Simulation summary

trigonal Sn₂Sb₂STe₄ (#164) by HSE => calculated Eg (direct) 0.353 eV, hole effective mass (harmonic mean over directions) 0.093 m₀
tetragonal ordered Sr₀.₅Ca₀.₅O (#129), SL with (m, n) = (4, 4) by PET-MAD-S 1.6 (machine-learned potential) => volume 15.6 Å³/atom
orthorhombic Pd₆CuAu₂Zn₃ (#65), at a pressure of 20 GPa by HSE => volume 13.4 Å³/atom
tetragonal PdAuAg (#107) by optB88-vdW => volume 16.8 Å³/atom
tetragonal TaRh (#123) by GGA-PBEsol => E_form -0.48 eV/atom
AcAg2BS4 (I222), -3.6% uniaxial strain along [100] by r²SCAN => volume 20.0 Å³/atom
trigonal Ba₃MgTa₂O₉ (#164) by GW (G0W0 from r2SCAN) => calculated band gap 5.16 eV
orthorhombic Fe₂Pd₄CuPt (#65), at a pressure of 8 GPa by r²SCAN => longest center-to-vertex distance in the Pt coordination polyhedron 2.722 Å, volume change -3.758 %
tetragonal CsRbK₄Te₂H₂ (#139), uniaxial strain ε = -3% along [110] by AM05 => volume 32.5 Å³/atom
orthorhombic Na₂GeBr₄ (#65) by PET-OMat-S (machine-learned potential) => volume 31.0 Å³/atom
tetragonal Hf₃Ru₂Co (#123) by r2SCAN+rVV10 => volume 16.2 Å³/atom
hexagonal HfTa₂ (#187) by GGA-PBEsol => volume 18.8 Å³/atom